Simulation summary

CH3N(C)CH2CNCH3 adsorbed on the Co(0001) surface
functional: rev-vdW-DF2
remark: this method missed its lab check
formation energy (against CH4(g), NH3(g) and H2(g)): 4.88 eV

a free-standing (010) film of 6 cation layers cut from monoclinic (P21/c) HfO2, with 2 H2O taken up on each face per 26 Å² cell
functional: PBEsol on r2SCAN+rVV10 geometries
remark: not checked against measurements
energy relative to the bulk monoclinic (P21/c) phase and free H2O at 0 K: -69.1 meV per cation

gas-phase ion-pair dissociation e⁻ + PdF3 → PdF2⁺ + F⁻ + e⁻
functional: CCSD(T)//ωB97X-D3(BJ)
remark: not checked against measurements; a ground state's spin is unsure
thermochemical threshold energy at 0 K: 10.10 eV

the gas-phase dissociation CHF2CF2CH2F → CHF2CF2CH2 + F, parent molecule: 1,1,2,2,3-pentafluoropropane
functional: B2GP-PLYP-D3(BJ)//ωB97X-D3(BJ)
remark: not checked against measurements
bond dissociation energy at 0 K: 4.58 eV

intermediate in the aqueous cleavage of the Si-H bond of Si(SiH3)F2-H (a cluster model of silicon) by HF, 3 further explicit waters, etchant at 1 mol/L, associative path; at this point: adduct
functional: B3LYP-D4/C-PCM
Si-H distance (bond to the leaving group): 1.479 Å

InGaZnO4 (amorphous, quench rate = 270 K/ps), Ga atom (neighbours O at 1.84, 1.85, 1.86 and 1.93 Å; nearest metal Zn at 2.92 Å; 4.05 Å from the defect) at an O vacancy (charge +1; the missing O was bonded to 1 In and 2 Ga; nearest metals Ga at 1.5 Å, Ga at 1.7 Å, In at 2.4 Å, In at 3.4 Å and In at 3.7 Å)
functional: LAK on r2SCAN geometries
remark: a learned potential made the glass; this form is never the stable one in HSE06
net s spin on the atom (in its PAW sphere): 0.005 electrons
net p spin on the atom (in its PAW sphere): 0.006 electrons
net d spin on the atom (in its PAW sphere): 0.002 electrons

a single Ru adatom on two layers of pseudomorphic Ir on Ru(0001)
functional: DFT (PBEsol)
remark: not checked against measurements; functionals disagree on its spin; the added element's arrangement is assumed
hopping diffusion barrier in the easiest direction: 0.430 eV

(2×1)-reconstructed Si0.5Ge0.5(100) with each dimer atom capped by one H, reaction Ge-H* + Ge2H6 → Ge-GeH3* + GeH4, 1.22 nm² cell
functional: optB88-vdW//r2SCAN+rVV10
remark: not checked against measurements; one random arrangement of the alloy
reaction energy (from the separated reactants to the adsorbed products): -0.57 eV
reaction energy (from the separated reactants to the separated products): -0.34 eV
desorption energy of the gaseous product: 0.24 eV

CHCHC adsorbed on the Mo(110) surface
functional: r2SCAN+rVV10//rev-vdW-DF2
remark: the same calculation in rev-vdW-DF2 missed its lab check
formation energy (against CH4(g) and H2(g)): 2.37 eV

LuIr3B2 (space group P6/mmm), r2SCAN structure
functional: r2SCAN + Boltzmann transport with a constant mean free path
remark: not checked against measurements
transverse orbital magnetoresistance Δρ/ρ (averaged over three axes, with field times mean free path at 100 T nm): 2.0 %
transverse orbital magnetoresistance Δρ/ρ (averaged over three axes, with field times mean free path at 1000 T nm): 47 %
longitudinal orbital magnetoresistance Δρ/ρ (averaged over three axes, with field times mean free path at 100 T nm): 0.88 %
longitudinal orbital magnetoresistance Δρ/ρ (averaged over three axes, with field times mean free path at 1000 T nm): 13 %

amorphous form of Ga2O3, O atom (bonded to 3 Ga at 1.86 to 1.93 Å), defect-free, quenched sample 1
functional: r2SCAN meta-GGA
remark: such values missed their lab check; a learned potential made the glass
quadrupole coupling C_Q of ¹⁷O: 6.11 MHz
field-gradient asymmetry η: 0.71

gas-phase reaction SiH3(NEtMe) → SiH3(NHMe) + C2H4
functional: CCSD(T)//PBE0-D3(BJ)
remark: not checked against measurements
reaction enthalpy at 298 K: 73.7 kJ/mol

germanium-I, C interstitial (C_{i}), at the measured lattice, charge +1, C2v symmetry, local vibrational mode: the highest of 2, mainly a stretch of Ge-C
functional: HSE06 hybrid DFT
harmonic wavenumber (64-site cell, one k-point): 758 cm-1

hydroxylated α-Al2O3(0001), with 15.3 bridging OH per nm², F atom (in F5Mo; bonded to Mo; accepting an H bond from O; one of 4 alike) of the adsorbed product of the step O-H* + MoF6 → O-MoF5* + HF, coverage 0.73 per nm²
functional: r2SCAN on r2SCAN+rVV10 geometries
remark: the product may have lower forms
Bader charge of F (ground state): -0.62 e
range of the initial-state F 1s shifts over the like atoms (highest less lowest): 0.28 eV

dihafnium silicide (space group I4/mcm), substitutional Hf on the Si sublattice paired with a single Si vacancy
functional: RPBE
remark: not checked against measurements
binding energy (positive if they attract) (Si vacancy and Hf on Si's site): 0.75 eV

MeCHO adsorbed on dried amorphous SiO2, with strained, exposed Si and 1.4 free OH per nm², coverage 0.69 per nm², reacted: its O on 1 Si, 1 of its C on 1 O, inserted into a surface bond, and in the surface 1 Si-O bond opened
functional: ωB97M-V//r2SCAN+rVV10
remark: the same calculation in r2SCAN+rVV10 missed its lab check; one small patch, and a learned potential made the glass; the surface is metastable, as it has a lower form; other products may be lower
reactive adsorption energy from the gas (negative if exothermic): -2.39 eV